crystal & space group & case & theory & remark & result \\
\hline
HgTl & Pm-3m & r2SCAN structure & HSE & - & ballistic-limit conductance per cross-sectional area, current crossing the (001) plane 0.817 ×10¹⁵ S/m²; ballistic-limit conductance per cross-sectional area, current crossing the (110) plane 0.853 ×10¹⁵ S/m²; ballistic-limit conductance per cross-sectional area, current crossing the (111) plane 0.855 ×10¹⁵ S/m² \\
bare germanium (001) wafer surface, 2×1 reconstructed & - & reaction C2H4(g) → C2H4* (addition to dangling bonds; one C atom bonds to each site) at the two atoms of one dimer (bare Ge and bare Ge), 2.56 nm² cell & transition-state theory on RPBE//r2SCAN+rVV10 & r2SCAN+rVV10 missed its lab check on barriers & log10 of the reaction rate per free site in s⁻¹ from the gas at 1 Torr and 300 °C -0.8; log10 of the reaction rate per free site in s⁻¹ from the gas at 1 Torr and 400 °C -0.5; log10 of the reaction rate per free site in s⁻¹ from the gas at 1 Torr and 500 °C -0.1 \\
surface-bound CO$_{2}$ on PtSi (011) in the b < a < c axis setting, Si-terminated & - & - & detailed balance with unit sticking on r2SCAN+rVV10//rev-vdW-DF2 & the same calculation in rev-vdW-DF2 missed its lab check on binding energies & base-10 logarithm of the desorption rate constant in s⁻¹ at 200 °C 8.7; base-10 logarithm of the desorption rate constant in s⁻¹ at 300 °C 10.0; base-10 logarithm of the desorption rate constant in s⁻¹ at 400 °C 10.8 \\
gas-phase dissociation GeMe(NH2)⁻ → GeMe + NH2⁻ & - & - & ωB97M-V//ωB97X-D3(BJ) & not checked against measurements; more diffuse functions might bind the anion more; the ion is at best metastable & D(0 K) 3.00 eV \\
PtAl2 & Fm-3m & Pt vacancy & r2SCAN + transition-state theory with r2SCAN vibrations & this method missed its lab check on diffusion in compounds; a lower path may exist & log10(D$_{defect}$ / cm² s⁻¹) at 300 °C -26.2 \\
gaseous MoO2Cl(OtBu)⁺ & - & doublet, cation of: (tert-butoxo)chlorodioxomolybdenum & ωB97X-D3(BJ) & - & largest angle subtended at Mo by two O atoms 108 ° \\
C$_{2}$H$_{4}$* on Cu(111) & - & - & detailed balance with unit sticking on rev-vdW-DF2 & this method missed its lab check on binding energies & base-10 logarithm of the desorption rate constant in s⁻¹ at 200 °C 11.6; base-10 logarithm of the desorption rate constant in s⁻¹ at 300 °C 12.2; base-10 logarithm of the desorption rate constant in s⁻¹ at 400 °C 12.6 \\
NiSi & Pnma & interstitial P & LAK + defect scattering theory & not checked against measurements; a host atom left its site as it relaxed & average residual resistivity per at.% over crystal directions, dilute limit 31.5 μΩ cm per at.% \\
aqueous [SiO$_{2}$F$_{2}$]²⁻ ion & - & tetrahedral, singlet & B3LYP-D4/C-PCM with 12 explicit outer waters & - & average first-shell Si–F distance 1.637 Å; average silicon–oxo bond length 1.588 Å; no. of H-bonds donated to outer H₂O 0.00; number of hydrogen bonds accepted from outer-sphere water molecules 7 \\
tetragonal PbTiO$_{3}$ & - & substitutional As impurity at the O site, on the 1b site with 1 Ti neighbours at a mean 1.76 Å & DD-RSH-CAM & - & nearest-neighbor As-O distance (charge state +5) 1.73 Å; As off-site displacement, q = +5 1.89 Å; nearest-neighbor As-O distance (charge state +3) 1.80 Å; As off-site displacement, q = +3 1.20 Å; nearest-neighbor As-Ti distance (charge state -1) 2.35 Å; As off-site displacement, q = -1 0.09 Å \\
interstitial S atom located within the sheet of suspended single-layer Janus 2H-MoSSe & - & - & dielectric-dependent range-separated hybrid r2SCAN & the same atoms are lower as another defect; such values missed their lab check & acceptor ionization energy (0/-1) 2.49 eV; E$_{CBM}$ - E(0/-1) 0.11 eV; ε(0/-1) − E$_{vac}$ -3.85 eV \\
an isolated pair of neutral Ru and I atoms & - & lowest electronic state found, relative to the separate atoms & scalar-relativistic PBE0 & not checked against measurements & pair potential V(r) at r = 0.8 Å 651.2 eV; pair potential V(r) at r = 0.9 Å 411.5 eV; pair potential V(r) at r = 1 Å 266.8 eV; pair potential V(r) at r = 1.1 Å 174.5 eV; pair potential V(r) at r = 1.2 Å 113.7 eV; pair potential V(r) at r = 1.3 Å 73.78 eV \\